First-principles data

formula & system & functional & shortest nonbonded distance from adsorbate N to surface H [Å] \\
\hline
SiMe3(NMe2) adsorbed on Ge(110), with one H on each top Ge atom & adsorbed as the whole molecule, 0.74 per square nanometre & r²SCAN+rVV10 & 2.48 \\